{"compound": "Pt2SbSe3", "space_group": "P-3m1, trigonal", "method": "r²SCAN", "mean atoms-in-molecules (AIM) basin volume for Pt [Å³]": 19.6, "mean atoms-in-molecules (AIM) basin volume for Sb [Å³]": 23.6, "mean atoms-in-molecules (AIM) basin volume for Se [Å³]": 22.1}